Computed values

Task: estimate the PBE result for zirconium fluoride (ZrF$_3$) (Pm-3m).
Answer: V/N 19.1 Å³ per atom

Task: estimate the r2SCAN+U+rVV10 result for CrVTeBr$_3$ (Ima2) (remark: the magnetic order is undecided).
Answer: maximum on-site magnetic moment 3.24 μB, saturation magnetization 0.00 T and energy gain of the FM state over the most stable alternative spin configuration -1 meV per magnetic atom